When Bi2Sb2Se3Te3 [Cm] is calculated with PET-OMAD-S+D3(BJ) (machine-learned potential), the lowest optical phonon at the zone centre (negative if imaginary) is 40.27 cm⁻¹. When SnSi2Ge3 [P3m1, No. 156] is calculated with GGA-PBEsol, the lowest optical phonon at the zone centre (negative if imaginary) is 50.67 cm⁻¹. We ran PET-OMat-S (machine-learned potential) on W6Mo [C2/m] and found that its lowest optical phonon at the zone centre (negative if imaginary) is 97.78 cm⁻¹. We ran PET-MAD-S 1.6+D3(BJ) (machine-learned potential) on BiSb3Se2Te4 [Cm] and found that its lowest optical phonon at the zone centre (negative if imaginary) is 40.98 cm⁻¹. When PtCuAl3 [P3m1] is calculated with GGA-PBE, the lowest optical phonon at the zone centre (negative if imaginary) is 108.0 cm⁻¹. We ran MACE-MPA-0 (machine-learned potential) on TiBi2AlO6 [R-3, No. 148] and found that its lowest optical phonon at the zone centre (negative if imaginary) is 85.03 cm⁻¹. When Na4SbVAs4 [I222, No. 23] is calculated with PET-MAD-S 1.6 (machine-learned potential), the lowest optical phonon at the zone centre (negative if imaginary) is -38.45 cm⁻¹. We ran MACE-MPA-0 (machine-learned potential) on CaCO [I4mm, No. 107] and found that its lowest optical phonon at the zone centre (negative if imaginary) is 114.6 cm⁻¹. When YScInN3 [P3m1, No. 156] is calculated with PET-OMAD-S+D3(BJ) (machine-learned potential), the lowest optical phonon at the zone centre (negative if imaginary) is 112.0 cm⁻¹. When TiTaAl4 [P2/m] is calculated with PET-OMat-S (machine-learned potential), the lowest optical phonon at the zone centre (negative if imaginary) is 113.1 cm⁻¹. We ran PET-OMAD-S (machine-learned potential) on Ta2WMo2 [Fmmm, No. 69] and found that its lowest optical phonon at the zone centre (negative if imaginary) is 65.39 cm⁻¹. When In2TeS [Pmn21, No. 31] is calculated with GGA-PBE, the lowest optical phonon at the zone centre (negative if imaginary) is 32.27 cm⁻¹.